Calculated properties

According to r²SCAN+U, Ce₂FrBr₈ [P1̄] has a size of the spin moment per cerium atom with spin-orbit interaction included of 0.57 μB and a net spin moment μS from a spin-orbit calculation of 0.98 μB per formula unit.
At the DFT-r2SCAN level, IrPtBi₂O₈ [P2/m] shows a size of the spin moment per iridium atom with spin-orbit interaction included of 0.47 μB.
At the DFT-r2SCAN level, AlIrFeV [F4̄3m] shows a size of the spin moment per iron atom with spin-orbit interaction included of 2.21 μB.
At the DFT-r2SCAN level, LaCuCmO₄ [I4mm] shows a size of the spin moment per copper atom with spin-orbit interaction included of 0.41 μB and a size of the spin moment μS per curium atom with spin-orbit interaction included of 6.10 μB.